Calculated properties

MoRh (space group #123), -0.8% biaxial strain in the (001) plane
functional: PET-OMat-S (machine-learned potential)
strain energy: 2.750 meV atom⁻¹
mean in-plane normal stress in the tension-positive convention: -3.777 GPa

Li$_{14}$Mn$_2$O$_9$ (space group #147), +3% biaxial strain in the (0001) plane
functional: MACE-MPA-0+D3(BJ) (machine-learned potential)
strain energy: 7.171 meV atom⁻¹
mean in-plane normal stress in the tension-positive convention: 3.872 GPa

LaBiO$_4$ (space group #15), +1% uniaxial strain along [010]
functional: DFT (PBEsol)
strain energy: 0.466 meV atom⁻¹
uniaxial tensile stress (negative in compression): 1.215 GPa

B2 NiMn, +2% uniaxial strain along [001], other dimensions held
functional: MEAM (force field)
strain energy: 1.289 meV atom⁻¹
uniaxial tensile stress (negative in compression): 1.643 GPa

In$_6$WO$_{12}$ (space group #148), +0.8% biaxial strain in the (10-10) plane
functional: MACE-MPA-0 (machine-learned potential)
strain energy: 1.150 meV atom⁻¹
mean in-plane normal stress in the tension-positive convention: 1.765 GPa

Sr$_3$Hg$_2$P$_4$ (space group #12), +3% biaxial strain in the (010) plane, other dimensions held
functional: PET-OMat-S (machine-learned potential)
strain energy: 14.07 meV atom⁻¹
mean in-plane normal stress in the tension-positive convention: 2.752 GPa

hexagonal InGaO$_3$, +2.25% shear strain between [1-100] and [0001]
functional: DFT (PBEsol)
strain energy: 1.686 meV atom⁻¹
τ: 2.077 GPa

TiNi$_5$Cu$_2$ (space group #139), +1.6% biaxial strain in the (001) plane
functional: MACE-MPA-0 (machine-learned potential)
strain energy: 3.156 meV atom⁻¹
mean in-plane normal stress in the tension-positive convention: 2.677 GPa

CrV$_3$P$_4$ (space group #6), +2% biaxial strain in the (001) plane
functional: PET-MAD-S 1.6 (machine-learned potential)
strain energy: 8.736 meV atom⁻¹
mean in-plane normal stress in the tension-positive convention: 5.185 GPa

Zr$_3$Rh$_2$PdAlIn$_2$ (space group #38), +2% biaxial strain in the (001) plane, other dimensions held
functional: PET-OMAD-S (machine-learned potential)
strain energy: 11.86 meV atom⁻¹
mean in-plane normal stress in the tension-positive convention: 4.973 GPa

LaBi$_2$O$_4$Cl (space group #123), +0.5% biaxial strain in the (001) plane
functional: CHGNet 0.3.0 (machine-learned potential)
strain energy: 0.443 meV atom⁻¹
mean in-plane normal stress in the tension-positive convention: 0.771 GPa

Cs$_2$HfBr$_5$I (space group #107), -2% biaxial strain in the (110) plane
functional: MACE-MPA-0+D3(BJ) (machine-learned potential)
strain energy: 2.389 meV atom⁻¹
mean in-plane normal stress in the tension-positive convention: -0.511 GPa

strontium peroxide (SrO$_2$) (space group #139), +2% uniaxial strain along [100]
functional: DFT-LDA
strain energy: 2.553 meV atom⁻¹
uniaxial tensile stress (negative in compression): 3.085 GPa

Mn$_5$Si$_3$ (space group #193), +1% biaxial strain in the (0001) plane
functional: PET-MAD-S 1.6 (machine-learned potential)
strain energy: 3.515 meV atom⁻¹
mean in-plane normal stress in the tension-positive convention: 5.146 GPa

Bi6S2Te7 (space group C2/m), -3% biaxial strain in the (100) plane
functional: rev-vdW-DF2
strain energy: 13.67 meV atom⁻¹
mean in-plane normal stress in the tension-positive convention: -1.009 GPa

CoGaGe (space group #129), +1.2% biaxial strain in the (001) plane
functional: MACE-MPA-0 (machine-learned potential)
strain energy: 2.559 meV atom⁻¹
mean in-plane normal stress in the tension-positive convention: 2.322 GPa

Mn3FeCo2Ni6 (space group Pmm2), +2% biaxial strain in the (001) plane, other dimensions held
functional: PET-OMat-S (machine-learned potential)
strain energy: 10.35 meV atom⁻¹
mean in-plane normal stress in the tension-positive convention: 7.058 GPa

ordered Ta$_{0.75}$Nb$_{0.25}$Ru (space group #139), +1.6% uniaxial strain along [110], other dimensions held
functional: PET-MAD-S 1.6 (machine-learned potential)
strain energy: 3.748 meV atom⁻¹
uniaxial tensile stress (negative in compression): 4.635 GPa

La$_3$NbO$_7$ (space group #62), -2.4% biaxial strain in the (100) plane
functional: PET-OMat-S (machine-learned potential)
strain energy: 10.82 meV atom⁻¹
mean in-plane normal stress in the tension-positive convention: -4.636 GPa

YSc3In2N6 (space group Amm2), -2.4% biaxial strain in the (001) plane
functional: r2SCAN meta-GGA
strain energy: 17.82 meV atom⁻¹
mean in-plane normal stress in the tension-positive convention: -9.588 GPa

Ba2HfSe4 (space group P21/m), +3.38% shear strain between [100] and [010]
functional: r2SCAN meta-GGA
strain energy: 0.354 meV atom⁻¹
τ: 0.103 GPa

AgCuHgGeSe4 (space group Ama2), -1.2% uniaxial strain along [100]
functional: CHGNet 0.3.0 (machine-learned potential)
strain energy: 0.114 meV atom⁻¹
uniaxial tensile stress (negative in compression): -0.112 GPa

SbAs5S3Se6 (space group Cm), -3% uniaxial strain along [100]
functional: PET-OMAD-S+D3(BJ) (machine-learned potential)
strain energy: 3.834 meV atom⁻¹
uniaxial tensile stress (negative in compression): -1.898 GPa

SiSn (space group I-4), +1.6% biaxial strain in the (001) plane, other dimensions held
functional: SevenNet-l3i5 (machine-learned potential)
strain energy: 5.037 meV atom⁻¹
mean in-plane normal stress in the tension-positive convention: 1.770 GPa